Crystal, Symmetry, Theory, K0 [GPa]
TiWCu, P4/nmm, EAM (force field), 146
Rb5AuO2Te, P4/mmm, PBEsol, 22
ordered AlP0.8As0.2, Imm2, GFN1-xTB (tight binding), 69
CaNi2LiZn2, P-3m1, HSE06, 58
ordered In0.8Ga0.2Sb, Imm2, PBEsol, 44
Ti2RhAl3, P3m1, PBEsol, 119
Ni3Au2Bi, P-6m2, PBEsol, 138
ordered HgS0.4Se0.6, I-4m2, PET-OMat-S (machine-learned potential), 43
ordered Sr0.25Ca0.75S, P4/mmm, PBEsol, 59
MnTaGaC, P-3m1, MACE-MPA-0 (machine-learned potential), 169
LaPd2Al, Pmmn, PET-OMat-S (machine-learned potential), 76
Sc2HfN3, Immm, HSE06, 240
HfTi2C3, P-3m1, PET-MAD-S 1.6 (machine-learned potential), 172
KIBr2, P63/mmc, HISS, 8
InScZnO4, R3m, SevenNet-0 (machine-learned potential), 146
Ti3Co2Cu, P-3m1, PET-OMat-S (machine-learned potential), 150